indium(II) telluride, sheet by DFT (LDA) -> ionisation energy 5.7 eV